First-principles data

* Ta3W2Pt5 [P4/mmm], (001) in-plane biaxial strain of -2.25%: DFT (PBEsol) atomic volume 15.1 Å³/atom